Simulation summary

hydroxylated hexagonal La2O3(0001), with 10.0 OH per nm², reaction O-TaCl4* + H2O → O-TaCl3(OH)* + HCl (co-reactant's ligand exchange; following O-H* + TaCl5 → O-TaCl4* + HCl; the grafted Ta is bonded to two O of the surface; one surface proton has also moved), 1.20 nm² cell / rev-vdW-DF2//r2SCAN+rVV10 (remark: not checked against measurements; that state lies past the path's highest saddle) / E$_{ads}$ before reaction (negative = bound) -0.76 eV
an extra Ir atom in amorphous SiOₓ with x = 1.5, charge 0, mean over cells' lowest sites / r²SCAN (remark: not checked against measurements; the glass is a bond-switching model) / solution energy with respect to elemental bulk Ir 1.14 eV / solution energy (atomic Ir reference) -5.97 eV
protonolysis reaction SiF(OH)$_3$(g) + H$_2$O(g) → Si(OH)$_4$(g) + HF(g) / transition-state theory with Eckart tunneling on PBE0-D3(BJ)//ωB97X-D3(BJ) (remark: the same calculation in ωB97M-V missed its lab check on rates) / log10 rate constant (cm3 molecule-1 s-1, 100 °C, high-P limit) -27.7 / log10 rate constant (cm3 molecule-1 s-1, 200 °C, high-P limit) -24.9 / log10 rate constant (cm3 molecule-1 s-1, 300 °C, high-P limit) -23.1 / log10 rate constant (cm3 molecule-1 s-1, 400 °C, high-P limit) -21.8
InSb (F-43m) with S on 6.25% of the Sb sites (9.0×10²⁰ cm⁻³), periodic array of neutral dopants, at the undoped r2SCAN+rVV10 lattice, no spin-orbit coupling / TASK on r2SCAN geometries (remark: the same calculation in HSE06 missed its lab check; the Fermi level is uncertain; the sampled k-points may miss some valleys) / height of the Fermi level above the valence band top 1.380 eV / increase in the optical gap ΔE$_g$,opt 1.074 eV
aqueous-phase Si–Si bond scission in the SiH(OH)$_2$-SiH$_3$ cluster model of Si through acid hydrolysis by H$_3$O⁺, 3 additional explicit water molecules, 1 M etchant, direct pathway without adduct formation / ωB97M-V/SMD//B3LYP-D4 (remark: this method missed its lab check; probably too high, as the hydronium must stay beside the bond) / free energy of the pre-reaction complex with respect to the isolated reactants at 25 °C 30.7 kJ/mol / ΔG$_{TS}$ vs. isolated reactants (Si–O formation + Si–Si scission + 3 H transfers, T = 25 °C) 140.8 kJ/mol / Gibbs free energy change from the separated reactants to the product complex at 25 °C -75.2 kJ/mol
clean α-Al$_2$O$_3$(1$\bar{1}$02) surface, ordered monolayer of C6H6O (R-OH → RO* + H*, R = phenyl, H* on a surface anion), molecular coverage 4.11 nm⁻², 2 per periodic cell / rev-vdW-DF2 (remark: this kind of calculation missed its lab check) / monolayer thickness (top atom of the uncoated surface to top atom of the molecules, excluding H) 4.6 Å
SiHCl* dissociation to SiH* + Cl* at the (100) surface of rhodium / harmonic transition-state theory on optB88-vdW//rev-vdW-DF2 (remark: the same calculation in rev-vdW-DF2 missed its lab check on barriers; the saddle is mainly another motion than the bond's breaking) / log10(k$_f$/s⁻¹) at 200 °C 11.9 / log10(k$_f$/s⁻¹) at 300 °C 12.0 / log10(k$_f$/s⁻¹) at 400 °C 12.0 / base-10 logarithm of the per-site reverse rate constant in s⁻¹ at 300 °C and unit coverages 2.0
ordered Ga$_{0.25}$Al$_{0.75}$P in P$\bar{4}$3m, Sr$_{\mathrm{Al}}$, ordered alloy / HSE06 (remark: not checked against measurements) / highest stable charge state 1 e / minimum stable charge q$_{min}$ -1 e